Compound; Space group; System; Functional; Result
Hg5Se5TeZn; P3; +2% biaxial strain in the (0001) plane; HSE06; computed minimum direct band gap 0.169 eV
Zn3TlInSe6; R3; -; r2SCAN; computed minimum direct band gap 0.862 eV
NiAg3Al3; R3m; -; EAM (force field); wavenumber of the lowest-lying optical phonon at the Brillouin zone centre (negative if imaginary) 33.89 1/cm
CrMn2O6Zn; R3; -; MACE-MPA-0 (machine-learned potential); V/N 10.4 Å^3/atom
Mo2VSi2; P4/mbm; -1.2% biaxial strain in the (001) plane; LDA; near-Fermi-level density of states (DOS, window half-width ≈ 0.2 eV) 0.853 states/eV per atom
Co5Mo; Cmmm; -3% biaxial strain in the (100) plane; BEEF-vdW; net magnetic moment μ 0.81 μB/atom
CoSc3Zn2; P4/mmm; -; PET-OMat-S (machine-learned potential); "single-crystal elastic constant C44 47.92 GPa; Hill-averaged Poisson ratio 0.304; longitudinal wave speed c_L in a polycrystal 5.086 km s⁻¹; polycrystalline transverse sound velocity 2.701 km s⁻¹; θ_D from elastic constants 345.5 K"
Ga3PtY4; Imm2; at 0.5 GPa; r2SCAN; "longest Pt bond length in the first coordination shell 3.034 Å; change in cell volume -0.631 %"
Ac2HfN2S2; I4/mmm; -; PBEsol; V/N 19.6 Å^3/atom
Co4FeNi4; I4/mmm; -; r2SCAN; "near-Fermi-level density of states (DOS, window half-width ≈ 0.2 eV) 0.937 states/eV per atom; spin polarization around the Fermi energy -71.89 %; maximum site-projected spin moment 2.892 μ_B"
C3Ta2VW; R3m; -; PET-OMat-S (machine-learned potential); wavenumber of the lowest-lying optical phonon at the Brillouin zone centre (negative if imaginary) 51.38 1/cm
YSi2; P6/mmm; -1% uniaxial strain along [0001]; LDA+SOC; "near-Fermi-level density of states (DOS, window half-width ≈ 0.2 eV) 0.583 states/eV per atom; mean Fermi velocity ⟨v_F⟩ 6.988 10⁵ m/s"